Computed values

When a C atom (bonded to 2 H, C and Zn) of intact adsorbed ZnEt2 on pristine monoclinic ZrO2(-111) (adsorption density 0.75 nm⁻²) is calculated with r²SCAN ΔSCF on r²SCAN+rVV10 geometries (remark: its lab check passed, but had no case like this), the C 1s binding energy (referenced to the vacuum level of the adsorbate-free surface, calibrated to one measured line) is 288.70 eV. We ran r2SCAN on Os migration by the vacancy mechanism in ZrN (Fm-3m) (on N's site, paired with a vacancy of N, rich limits set by the pure elements or spontaneous vacancies, ignoring other compounds) (remark: this method missed its lab check; diffusion in real samples may be far faster) and found that its activation energy for diffusion including vacancy formation in the zirconium-rich limit is 3.19 eV and its activation energy for diffusion including vacancy formation in the nitrogen-rich limit is 5.40 eV. When the reaction Si-H* + B(OiPr)3 → Si-B(OiPr)2* + iPrOH (ligand exchange on a hydrogen-ended surface) on Si(100)-2×1 fully terminated by H–Si–Si–H dimers (simulation cell of area 1.18 nm²) is calculated with rev-vdW-DF2//r²SCAN+rVV10 (remark: not checked against measurements), the energy change on reactant adsorption (adsorbed minus separated) is -0.61 eV, the reaction energy with reactants and products at infinite separation is 0.94 eV, the overall reaction energy at the most favourable site found (isolated reactants → isolated products) is 0.88 eV, the pre-desorption reaction energy E_rxn (vs. separated reactants) is 0.71 eV and the desorption energy of the gas-phase product is 0.23 eV. We ran r²SCAN+rVV10 on a Cu atom (in C5H7CuO2; bonded to 2 O, and to 2 W of the surface) of the adsorbed product of the step Cu(acac)2 → Cu(acac)* + acac* on uncovered (110) face of tungsten (adsorption density 0.88 nm⁻²) (remark: the product may have lower forms) and found that its smallest bond length d(Cu–O) is 1.97 angstrom, its maximum Cu–O bond length is 2.00 angstrom, its shortest adsorbate–surface Cu–W distance is 2.53 angstrom, its longest Cu–W(surf) bond length is 2.60 angstrom and its vertical distance above the highest heavy atom of the adsorbate-free surface is 2.0 angstrom. When the gas-phase dissociative ionization e⁻ + Ta(CH2SiMe3)Cl4 → Ta(CH2SiMe3)Cl3⁺ + Cl + 2 e⁻ is calculated with r²SCAN-D4//ωB97X-D3(BJ) (remark: not checked against measurements), the thermodynamic threshold energy at 0 K is 10.30 eV. When gaseous SiCl2(NEt2) (name: dichloro(diethylamido)silicon) is calculated with G0W0@ωB97X-D3(BJ)//ωB97X-D3(BJ) (remark: not checked against measurements), the BE of occupied level 1 (levels counted from the highest, degeneracies grouped) is 8.0 eV, the BE of occupied level 2 (levels counted from the highest, degeneracies grouped) is 9.2 eV, the BE of occupied level 3 (levels counted from the highest, degeneracies grouped) is 9.9 eV, the BE of occupied level 4 (levels counted from the highest, degeneracies grouped) is 11.6 eV, the BE of occupied level 5 (levels counted from the highest, degeneracies grouped) is 11.9 eV and the BE of occupied level 6 (levels counted from the highest, degeneracies grouped) is 12.1 eV. We ran r²SCAN+rVV10 on the reaction Hf-O + HCl → Hf-Cl + H-O of one molecule with one Hf-O bond in HfAl2O5 in the amorphous state (for a single typical 2.11 Å bond, target Hf 7-fold coordinated by O, leaving O attached to 2 Al and 1 Hf at 100° and 101° to the bond) (remark: a learned potential made the glass; other bonds change too; the molecule falls apart with no barrier; the attacked bond doesn't fully break) and found that its ZPE-corrected minus uncorrected reaction energy (both measured from the free gas and the empty glass) is 0.17 eV. When the pre-reaction complex of the gas-phase protolysis In(CH3)3 + PH3 → In(CH3)2(PH2) + CH4 (total electron spin 0) is calculated with r²SCAN-D4//ωB97X-D3(BJ) (remark: not checked against measurements), the relative enthalpy at 298 K (vs. separated reactants) is -30.6 kJ/mol. When the nitrogen vacancy with added oxygen near the interface between Si2N2O and (001) silicon (Si side of interface 1, d = 0.2 Å) is calculated with HISS (remark: one site in one model; one charge is only metastable; includes a wider rearrangement of the stack; the same calculation in HSE06 missed its lab check), the trap energy ET − EV for the 0/-1 transition, referenced to the Si valence band is 1.52 eV. We ran ωB97X-D3(BJ) on gaseous HfCl2I2 and found that its dipole moment μ is 0.50 D. We ran r²SCAN+rVV10//rev-vdW-DF2 on the surface reaction Al(CH3CH(CH2)CH3)(C5H5)(ad) → Al(C5H5)(ad) + CH3CH(CH2)CH3(ad) on Al-terminated NiAl (100) (remark: this method puts whole depositions too far uphill; an adsorbate's ring lies on the surface, and has nearly left its metal) and found that its reaction energy with each species adsorbed separately is -0.39 eV. We ran PBEsol on r²SCAN geometries on interstitial Ni in amorphous GeSe (-1 charge state, Fermi level at the middle of the gap, averaged over supercells using the most stable site in each) (remark: not checked against measurements; a learned potential made the glass) and found that its E_sol (ref. bulk Ni) is -0.29 eV and its incorporation energy relative to an isolated Ni atom is -5.75 eV. When an adsorbed layer of CO on Al-terminated Ni2Al3(10-11) (A = 1.21 nm²) is calculated with r²SCAN+rVV10//rev-vdW-DF2 (remark: not checked against measurements; a forced packing, past saturation), the mean adsorption energy (per adsorbate, negative for favorable adsorption) at a surface density of 13.2 nm⁻² is -0.73 eV. We ran rev-vdW-DF2//r²SCAN+rVV10 on MoF6 on wurtzite ZnO(0001) hydroxylated with 5.6 bridging OH per square nanometre (associative (non-dissociative) adsorption at 0.92 nm⁻²) (remark: not checked against measurements; partly dissociated, with a bond stretched by over 18%; the slab has an unscreened polarization field; a bond of the surface opens) and found that its adsorbate binding energy Eb (more negative = stronger binding) is -2.65 eV. We ran r2SCAN on a Ga atom (neighbours O at 1.86, 1.87, 1.95, 1.95 and 1.97 Å; nearest metal In at 2.95 Å; 5.31 Å from the defect) at an O vacancy with one H 2.4 Å away (charge 0; as H on metal; the missing O was bonded to 1 In and 2 Ga; the metals nearest to the vacant site are In at 1.8 Å, In at 2.4 Å, Ga at 2.6 Å, Zn at 3.0 Å and Ga at 3.5 Å) in amorphous In-Ga-Zn oxide (In:Ga:Zn = 2:1:1) (remark: a learned potential made the glass; this form is never the stable one in HSE06) and found that its Ns↑ − Ns↓ in the atom's PAW sphere is 0.001 electrons, its p-projected spin density integrated over the atomic PAW sphere is 0.001 electrons and its d spin density integrated over the atom's PAW sphere is 0.001 electrons. We ran HSE06 on the SiO2/4H-SiC(1-100) interface with one nearby C atom replaced by Si (in 4H-SiC, 1.9 Å from interface 1, site coordinated by 4 Si) (remark: one site in one model; one charge is only metastable; this method missed its lab check) and found that its defect level (+2/+1) above EV of 4H-SiC is -0.45 eV, its E_CBM − ε(+2/+1) in 4H-SiC is 3.59 eV, its Fermi level above the amorphous SiO2 VBM at which charge states +2 and +1 have equal formation energy is 1.70 eV and its thermodynamic transition level (+2/+1), energy below the conduction band minimum of amorphous SiO2 is 5.77 eV.